Calculated properties

Within r²SCAN, an N vacancy near the interface of SiO2 on Si3N4 (6.2 Å into the amorphous Si3N4 from interface 2, at a site bonded to 3 Si) (remark: one site in one model; the glass itself may hold the carrier; a nearby site is lower; a lower state of another sort isn't counted; includes a wider rearrangement of the stack; not converged with the cell's size; the same calculation in HSE06 missed its lab check) is found to have a (+3/+1) charge transition level above the a-Si3N4 VBM of 0.00 eV.

a vacant N site near the interface of Si3N4 on both polar faces of GaN (3.9 Å inside GaN from its Ga-polar (0001) interface with Si3N4 (interface 1), bonded to 4 Ga) was studied in HSE06 (remark: one site in one model; a metastable level; this method missed its lab check), where its (+2/+1) charge transition level above the a-Si3N4 VBM equals -0.14 eV and its CTL (+2/+1) depth below the a-Si3N4 CBM equals 4.58 eV.

interstitial H near the interface of Si3N4 on Si(001) (0.2 Å into the Si from interface 2, bonded to 1 N at charge +1, bonded to 1 Si at charge -1) was studied in HSE06 (remark: one site in one model; one charge is only metastable; includes a wider rearrangement of the stack; its depth differs with its charge; this method missed its lab check), where its (+1/-1) charge transition level above the a-Si3N4 VBM equals 3.10 eV and its CTL (+1/-1) depth below the a-Si3N4 CBM equals 1.34 eV.